DFT results

Compound & System & Functional & Remark & Result \\
\hline
otherwise clean AlN(10-10) & reaction H2(g) + Cl* → H* + HCl(g) (exchange with a surface group; the molecule's H atom bonds to the surface group's Cl atom, and the rest of the molecule stays on the surface) at a surface Al atom, a neighbouring N bears H, 1.23 nm² cell & r²SCAN+rVV10 & not checked against measurements; no saddle was found & activation energy from the adsorbed state 2.77 eV \\
hydroxylated α-cristobalite SiO2(101) (single silanols, 4.9 OH/nm²) & reaction O-H* + GeCl4 + MeNH2 → O-GeCl3* + MeNH2·HCl (first ligand exchange), calculated in a cell of 1.63 square nanometers & HSE06-D3(BJ)//r²SCAN+rVV10 with a ωB97M-V cluster correction & r2SCAN+rVV10 missed its lab check on barriers & activation energy from the adsorbed state 0.41 eV; relative energy of the TS (separated reactants = 0) -1.00 eV; transition-state energy relative to the adsorbed products 0.94 eV; overall barrier for reaction and desorption, taken as the largest uphill energy difference from any earlier to any later state 1.48 eV \\
H-terminated Si(100)-(2×1) (one H per dimer atom) & etch step F2(g) → F (on a further Si and a further Si) + F (on the site's neighbour Si), with the surface's Si-Si parted (the first reaction of F2 near the Si-Si dimer bond of (*Si)2(*SiH)SiH; biaxially strained by -2%), computational cell spanning 1.14 nm² in the surface plane & r²SCAN+rVV10 & this method missed its lab check on barriers; another bond may react more easily; no saddle was found & energy barrier measured from the path's initial state 0.00 eV \\
otherwise clean Si(001)-2×1 with a top layer of Ge & reaction SiHCl* → SiH* + Cl* (decomposition of an adsorbed fragment; the group's Cl moves to a surface Ge atom that is two bonds from its site) bridging the two atoms of one dimer (Ge and Ge), calculated in a cell of 2.36 square nanometers & HSE06-D3(BJ)//r²SCAN+rVV10 & r2SCAN+rVV10 missed its lab check on barriers; other bonds change too & activation energy Ea 1.14 eV; barrier ΔE‡ to the back reaction 0.61 eV \\
Ge(111), with one H on each top Ge atom & etch step (*Ge)GeH(OH)2 + HF(g) → *GeH + GeHF(OH)2(g) (HF breaking the last Ge-Ge back bond), 1.25 nm² cell & HSE06-D3(BJ)//r²SCAN+rVV10 with a ωB97M-V cluster correction & r2SCAN+rVV10 missed its lab check on barriers & activation energy from the adsorbed state 2.07 eV; relative TS energy (separated reactants = 0) 1.61 eV; transition-state energy relative to the adsorbed products 1.91 eV \\
Pt(111) clean surface & reaction Cl* + H* → HCl (ligand's removal by adsorbed hydrogen; following HCl → Cl* + H*), cell cross-section 1.07 nm² parallel to the surface & rev-vdW-DF2//r²SCAN+rVV10 & not checked against measurements; its electronic state is in doubt & activation barrier from the start of the path 0.68 eV; barrier for the back reaction of the adsorbed products 0.00 eV; energetic span of the reaction path, desorption included (largest rise from any state to a later one) 0.93 eV \\
otherwise clean InP(111)A-(2×2) & reaction CH3* + H* → CH4(g) (recombinative desorption) at two bonded surface atoms (In-CH3 and P-H), cell cross-section 1.80 nm² parallel to the surface & ωB97M-V//r²SCAN+rVV10 & r2SCAN+rVV10 missed its lab check on barriers; a higher saddle may lie on the way & forward activation energy 1.98 eV; barrier for the back reaction of the adsorbed products 2.39 eV \\
hydroxylated monoclinic HfO2(-111), with 2.3 terminal OH and 2.3 bridging OH per nm² & reaction O-H* + O-SiH(NMe2)2* → (O)2SiH(NMe2)* + HNMe2 (later ligand exchange; following O-H* + SiH(NMe2)3 → O-SiH(NMe2)2* + HNMe2; the grafted Si is bonded to one O of the surface), 1.31 nm² cell & r²SCAN+rVV10 & this method missed its lab check on barriers; a higher saddle may lie on the way; other bonds change too & activation energy Ea 0.96 eV \\
O-terminated TiN(111) (O in all next-layer N positions) with H on one O in three & reaction O-H* + AlMe3 → O-AlMe2* + CH4 (first ligand exchange), cell cross-section 0.93 nm² parallel to the surface & r²SCAN+rVV10 & this method missed its lab check on barriers & activation energy from the adsorbed state 0.21 eV; saddle-point energy relative to the separated reactants -1.49 eV; barrier for the back reaction of the adsorbed products 0.76 eV \\
diamond(100)-(2×1):H, one H per dimer carbon atom & etch step (*C)2(*CH)CH + CH3(g) → (*C)2(*CH)C• + CH4(g) (CH3• taking H), computational cell spanning 1.01 nm² in the surface plane & HSE06-D3(BJ)//r²SCAN+rVV10 with a ωB97M-V cluster correction & r2SCAN+rVV10 missed its lab check on barriers; semilocal DFT tends to lower or remove radicals' barriers & activation energy from the adsorbed state 0.62 eV; relative TS energy (separated reactants = 0) 0.50 eV; transition-state energy relative to the adsorbed products 0.68 eV \\
NH2/NH-terminated a-Si3N4 (4.3 NH2 nm⁻², 4.3 NH nm⁻²) & etch step (*N)2(*NH)Si(NH2) + HF(g) + HF(g) → (*N)2SiF(NH2)···*NH2 + HF(g) (HF adding across the Si-N back bond (to *NH), with a second HF as the proton's relay), the Si initially bonded to N (1.71, 1.71, 1.81, 1.85 Å), simulation cell of 1.16 nm² & HSE06-D3(BJ)//r²SCAN+rVV10 & r2SCAN+rVV10 missed its lab check on barriers; a higher saddle may lie on the way; a proton is already shared or passed in the adsorbed state; its edge-sharing tetrahedra may be unusually reactive; one patch of a glass that a learned potential made; one site of one small amorphous model; other bonds change too; the saddle covers only a later part of the step; the surface is metastable, as it has a lower form & activation energy from the adsorbed state 1.22 eV \\
otherwise Cl-terminated Ge(001)-(2×1) & reaction CH3* + H* → CH4(g) (recombinative desorption) at the two atoms of one dimer (Ge-CH3 and Sn-H), cell cross-section 2.56 nm² parallel to the surface & rev-vdW-DF2//r²SCAN+rVV10 & r2SCAN+rVV10 missed its lab check on barriers; the surface rearranged as it relaxed & forward activation energy 1.65 eV; barrier for the back reaction of the adsorbed products 1.58 eV \\
clean (001) surface of anatase TiO2 & etch step (*Cl)2(*O)TiCl2 → the surface without it + TiCl4(g) (TiCl4 leaving; once the site has reacted with 4 HCl), simulation cell with a 1.28 nm² cross-section parallel to the surface & HSE06-D3(BJ)//r²SCAN+rVV10 & not checked against measurements; it's only for a move to another site; the saddle may be that of another motion; the surface is metastable, as it has a lower form & barrier height 1.25 eV; ETS − E_products(ads) 0.15 eV \\
amorphous Hf2Si2O5N2 & reaction Si-N + H2 → Si-H + H-N of one molecule with one Si-N bond, at one 1.68 Å bond picked for a low transition state, with the attacked Si bonded to 2 O and 2 N, and the leaving N to 2 Si and 1 Hf at angles of 121° and 128° to the bond & r²SCAN+rVV10 & barely checked against measurements; a learned potential made the glass; other bonds change too; probably about 0.2 eV too low, to judge by coupled cluster on molecules; the search is unsure in glasses with a metal; includes the molecule's move from another atom, where it may react more easily; the attacked bond doesn't fully break & activation energy relative to the molecule's lowest-energy state next to the bond 1.18 eV \\
amorphous Al2O3 with 7.2 × 10¹⁴ F atoms/cm² & etch step *AlF2 + *O + HF(g) + H2O(g) → *AlF2-F + *O-H + H2O(g), where F is shared with Al (HF splitting its H-F bond over AlF2 and O, with H2O as the proton's relay), site whose aluminum atom initially binds F, F, O and O at 1.65, 1.72, 1.79 and 1.82 Å respectively, in-plane cell area 1.11 nm² & RPBE//r²SCAN+rVV10 & not checked against measurements; a higher saddle may lie on the way; one patch of a glass that a learned potential made; one site of one small amorphous model; other bonds change too; the barrier may be largely the molecule's release from another site; the molecule first splits at other atoms; the saddle covers only a later part of the step; the surface is metastable, as it has a lower form & activation energy from the adsorbed state 0.88 eV; relative TS energy (separated reactants = 0) -0.64 eV \\
borophosphosilicate glass (BPSG) with 3 B and 2 P atoms per 14 Si atoms (Si28B6P4O75 cell) & reaction B-O + H2S → B-SH + H-O of one molecule with one B-O bond, for the bond with the lowest-energy transition state found & rev-vdW-DF2 on r²SCAN+rVV10 geometries & barely checked against measurements; the glass is a bond-switching model; probably about 0.2 eV too low, to judge by coupled cluster on molecules; the attacked bond doesn't fully break; a higher saddle may lie on the way & activation energy relative to the molecule's lowest-energy state next to the bond 1.45 eV \\